crystal, space group, case, functional, remark, result
4H-SiC, -, "complex formed by a missing carbon atom and silicon-site vanadium, on the C h site and the Si h site, net spin polarization 1 μB in the 0 charge state and 0 μB in the -1 charge state", DFT-r2SCAN, the spin is unsure; such values missed their lab check, "reorganisation energy λ for q = 0, starting at the q = -1 equilibrium geometry 0.46 eV; dimensionless Huang–Rhys coupling constant S for the defect relaxing in charge state 0 from its charge -1 geometry 9.9; 1D effective phonon energy ħΩ, charge 0, 0/-1 CCD 41 meV; reorganisation energy λ for q = -1, starting at the q = 0 equilibrium geometry 0.51 eV; dimensionless Huang–Rhys coupling constant S for the defect relaxing in charge state -1 from its charge 0 geometry 9.8; 1D effective phonon energy ħΩ, charge -1, 0/-1 CCD 46 meV"
hydroxylated (0001) surface of α-Al₂O₃ at a bridging OH coverage of 15.3 nm⁻², -, "band of the antisymmetric Mo-O stretch of O bonded to two Al and Mo (mixed with the skeletal bend at Al bonded to six O; one mode per cell) at the reacting site before the step O-H* + (O)2MoF4* → (O)3MoF3* + HF (earlier: MoF6 binds at O-H and loses F as HF, then the grafted group loses F as HF to another O-H), lateral cell size 1.4 nm²", r²SCAN+rVV10, "such values missed their lab check in r2SCAN+rVV10; less sure, as it couples to atoms that were held", harmonic normal-mode frequency 741 1/cm
a-In–Ga–Zn–O with cation ratio In:Ga:Zn = 1:3:6, -, "Zn atom (bonded to 3 O; to 4 O without the defect; 2.08 Å from the defect) at an O vacancy (charge 0; the missing O was bonded to 1 Ga and 3 Zn; nearest metals Ga at 1.6 Å, Zn at 1.6 Å, Zn at 2.1 Å, Zn at 2.4 Å and Ga at 3.4 Å)", HSE06 on r²SCAN geometries, such values missed their lab check; a learned potential made the glass, QCC C_Q for Zn-67 37.9 MHz
amorphous indium-zinc oxide (1:3 In:Zn), -, "O atom (neighbours Zn at 1.95 Å (which has 3 O), Zn at 1.98 Å (4 O), Zn at 2.10 Å (3 O), In at 2.22 Å (6 O), Zn at 2.41 Å (4 O); 2.23 Å from the defect) at an O vacancy with one H 3.7 Å away (charge -1; as H on metal; the missing O was bonded to 4 Zn; the metals nearest to the vacant site are Zn at 1.3 Å, Zn at 1.7 Å, Zn at 1.7 Å, Zn at 2.8 Å and In at 3.3 Å)", HSE06 ΔSCF on r²SCAN geometries, "not checked against measurements; a learned potential made the glass; it may ionize in a larger cell; metals trap two of the electrons, and in HSE06 such forms are almost never as stable as charge +1; includes a lasting rearrangement of the glass; without the cell's charged background, about 0.2 eV higher per unit of positive charge", "O 1s chemical shift in binding energy, referenced to the average of all O sites in the defect-free film -0.61 eV"
clean Ru(0001) + 7.9 Cl/nm², -, "recoil ejection of RuCl from the surface, kick along the outward normal to the group fragment of 1 Ru and 1 Cl as a whole with ligands that it shared with its neighbours, which has 9 Ru-Ru, 2 Ru-Cl and 2 Cl-Ru bonds to the surface and whose Ru lies 2.09 Å below the highest atom, 0.76 nm² cell at 0 K", r²SCAN molecular dynamics, not checked against measurements, outward kinetic energy left to the fragment of 1 Ru and 1 Cl once it has escaped (estimated after a recoil of 10.08 eV) 0.52 eV; outward kinetic energy left to the fragment of 1 Ru and 1 Cl once it has escaped (estimated after a recoil of 11.55 eV) 2.14 eV
zinc-blende ZnS, -, "complex formed by the hydrogen interstitial and zinc-site sodium, charge 0, atom: Na with 6 S at 2.53 to 3.13 Å and 3 Zn at 2.84 Å, part of the defect", HSE06 ΔSCF on r²SCAN geometries, "such values missed their lab check, which had only other elements", Na 1s BE shift referenced to the sodium-on-zinc defect with charge -1 1.10 eV
gaseous MoOF3, -, name: trifluorooxomolybdenum, binary-encounter-Bethe (BEB) theory on G0W0 levels//ωB97X-D3(BJ), not checked against measurements, maximum total electron-impact ionization cross section 9.12 Å²; E(σ_max) for electron-impact ionization 109 eV
diamond-cubic Ge, Fd-3m, "Si on Ge's site next to interstitial F, at the measured lattice, charge +1, C1 symmetry, local vibrational mode: the 3rd highest of 4, an asymmetric Ge-Si-Ge stretch", DFT-PBEsol, -, "ω_harm (64-site cell, 1 k-point) 394 1/cm"
reaction Ti(N(CH3)2)2Cl2* + H* → Ti(N(CH3)2)Cl2* + HN(CH3)2* on Al-terminated Al3Ti(110) precovered with 17.1 H per nm², -, simulation cell of 1.4 nm² in the surface plane, optB88-vdW//rev-vdW-DF2, "the same calculation in rev-vdW-DF2 missed its lab check on clean surfaces' barriers; the layer rearranges into a higher form than its reference, and a lower one may exist; the surface itself rearranges; the search may have missed a lower arrangement of the layer", E_act vs. separately adsorbed reactants 1.43 eV
"amorphous Si2N2O with 1.7 NH2, 3.4 OH and 3.4 NH per nm²", -, "reaction NH2* + MeOH → OMe* + NH3 (surface group's replacement), periodic cell with a 1.18 nm² cross section", HSE06-D3(BJ)//r²SCAN+rVV10, not checked against measurements; its edge-sharing tetrahedra may be unusually reactive; one patch of a glass that a learned potential made, "ΔE_rxn (separated reactants → separated products) -0.33 eV; reaction energy ΔE from non-interacting reactants to adsorbed products, desorption not included -0.65 eV; volatile by-product desorption energy 0.32 eV"
Os-doped 2H-MoSe₂ (P63/mmc) with 4.17% of Mo sites substituted (6.7×10²⁰ cm⁻³), -, "bulk layered material, dopants in the neutral charge state, periodically repeated, pristine-host r2SCAN+rVV10 cell, C2v (mm2) point symmetry at the dopant site, without SOC", r²SCAN on r²SCAN+rVV10 geometries, "not checked against measurements; another form is close in energy, and other methods may prefer it; other states lie between the host-like edges", computed energy gap between the highest occupied and lowest unoccupied bands of the doped cell on the k-point mesh 0.406 eV
monoclinic ZrO2, P21/c, "Ti on Zr's site, charge -1, spin 1/2, about C1 symmetry, nucleus: Zr with 7 O at 2.08 to 2.27 Å, 3.45 Å from the atom with the most spin", DFT-HSE06, not checked against measurements, C_Q(⁹¹Zr) -18.5 MHz; nuclear quadrupole coupling asymmetry η 0.28
cubic Ir, Fm-3m, "Cl atom adsorption on the (111) surface, unreconstructed vicinal (332), close-packed B-type steps (triangular microfacet), terrace width 12.5 Å, one Cl per 8.1 Å of step length, Cl at a step site bound to 2 step-edge Ir", RPBE on rescaled PBEsol geometries, not checked against measurements, energy relative to the most stable terrace site -0.65 eV
bixbyite Y₂O₃, -, "yttrium-site bismuth, charge +1, spin 1/2, on the Y site with 6 O at a mean 2.28 Å, about S6 symmetry, nucleus: Y with 6 O at 2.28 to 2.30 Å, 5.31 Å from the atom with the most spin, mean of 6 alike", PBEsol on HSE06 geometries, this charge is never the stable one, net unpaired spin inside the atomic Voronoi polyhedron 0.001 electrons
reaction Co(acac)3* → Co(acac)2* + acac* on Co/Si-terminated CoSi(100) precovered with 2.6 CH3 per nm², -, "1.56 nm² cell, acac: acetylacetonate", r²SCAN+rVV10//rev-vdW-DF2, the same calculation in rev-vdW-DF2 missed its lab check on clean surfaces' barriers; the surface itself rearranges; any barrier to entering the layer is left out; DFT didn't follow the whole path; an earlier saddle may be higher; the slab's lower magnetic state isn't used, "apparent activation barrier, referenced to the gas-phase reactant -0.64 eV"
m-HfO₂, -, "complex formed by hafnium-site scandium and oxygen-site sulfur, charge 0, spin 1/2, on the O site with 3 Hf at a mean 2.08 Å, about C1 symmetry, nucleus: Hf with 6 O at 2.07 to 2.19 Å and 1 S at 2.44 Å, 2.44 Å from the atom with the most spin", DD-PBE0 on HSE06 geometries, this charge is never the stable one, net unpaired spin inside the atomic Voronoi polyhedron -0.001 electrons